DFT results

* hexagonal Cl3CsV (11-20) surface, 14.4 Å thick: mBEEF (remark: not the ground state) net magnetization 0.6 μB per atom
* CoHgZr (P-62m): HSE (remark: doubtful) net magnetization 0.4 μB per atom
* GeMn2 (Fmmm): r²SCAN net magnetization 2.3 μB per atom
* Co3Zn (10-10) surface (R-3m), 4.3 Å thick: HSE net magnetization 1.4 μB per atom
* Cs2RbFeF6 (Fm-3m), (110) surface, 6.5 Å film: r²SCAN+rVV10 net magnetization 0.5 μB per atom
* LaNi3Zn2, slab model of the (110) surface, thickness ≈ 12 Å, indices referred to the ordered cell, Co substituted for the outermost Ni: HSE12 net magnetization 0.2 μB per atom
* Cu3F2O2 (010) surface (P21/c), 9.0 Å thick: HSE (remark: doubtful: two programs disagree under PBEsol) net magnetization 0.4 μB per atom
* CoGeSm (100) surface (Pnma), 10.9 Å thick: GGA-PBEsol net magnetization 1.8 μB per atom
* Fe2MnNi3 (Amm2): BLYP net magnetization 1.5 μB per atom
* Ni4Zn (I4/m): optPBE-vdW net magnetization 0.2 μB per atom
* NaMn3O6 (C2/m), (100) surface, 9.4 Å film: HSE net magnetization 1.0 μB per atom
* CoFe5Pd3Pt (Pmm2): r²SCAN+rVV10 net magnetization 1.9 μB per atom
* HfIrCoAl (F-43m), (110) surface, 8.7 Å film: DFT-LDA net magnetization 0.0 μB per atom
* CrPPd (P-62m): HISS net magnetization 1.1 μB per atom
* Co8Fe2MnNi (010) surface (Cmm2), 10.5 Å thick: HSE12 net magnetization 2.2 μB per atom
* DyGeTi, slab model of the (001) surface, approx. thickness 8 Å, Sc instead of the outermost Dy: HSE net magnetization 0.3 μB per atom
* Fe4RuV5 (101) surface (P4/mmm), 8.5 Å thick: GGA-PBEsol (remark: doubtful) net magnetization 0.1 μB per atom
* LaMnIn5 (P4/mmm): DFT-LDA net magnetization 0.4 μB per atom
* Co3PtRh, slab model of the (11-20) surface, approx. thickness 8 Å, Ni instead of the outermost Rh: GGA-PBEsol net magnetization 1.3 μB per atom
* CoRh4 (10-11) surface (R-3m), 4.6 Å thick: GGA-PBEsol net magnetization 0.5 μB per atom
* CoHfInIr (110) surface (F-43m), 9.0 Å thick: DFT-LDA net magnetization 0.0 μB per atom
* Ba2O4V (I4/mmm): optPBE-vdW net magnetization 0.1 μB per atom
* Fe2Ir (110) surface (C2/m), 5.3 Å thick: r²SCAN net magnetization 2.4 μB per atom
* Co4Ga3Ta (I4/mmm): HSE net magnetization 0.4 μB per atom
* BiBrMnS2 (100) surface (C2/m), 12.5 Å thick: GGA-PBEsol (remark: not the ground state) net magnetization 1.0 μB per atom
* Co2Ni3Pt2 (100) surface (C2/m), 8.0 Å thick: GGA-PBEsol net magnetization 1.0 μB per atom
* Fe2Mg (10-10) surface (P63/mmc), 8.3 Å thick: MGGAC net magnetization 1.8 μB per atom
* Co2Cr (001) surface (Cmcm), 7.8 Å thick: r²SCAN (remark: doubtful) net magnetization 1.2 μB per atom
* Ag3MnS4 (I-42m): DFT-LDA net magnetization 0.2 μB per atom
* Fe6CoPt2Ni (P4mm), (110) surface, 5.8 Å film: HSE net magnetization 2.2 μB per atom
* Co7Nb2, slab model of the (001) surface, approx. thickness 12 Å, Ru instead of the outermost Co: WC net magnetization 0.3 μB per atom
* Ce4N2Se3 (110) surface (C2/c), 7.8 Å thick: GGA-PBEsol net magnetization 0.4 μB per atom